Simulation summary

Compound	System	Functional	Remark	Scissile I–C bond length in the transition structure [Å]	Lower bound for the imaginary wavenumber at the transition state [cm-1]
bare a-Al2O3	etch step CF3I(g) → CF3 (on 1 O) + I (on 1 Al), with the surface's O-Al and O-Al formed, and O-Al parted (CF3I breaking its C-I bond), in-plane cell area of 1.11 nm²	r2SCAN+rVV10	one patch of a glass that a learned potential made	3.01	450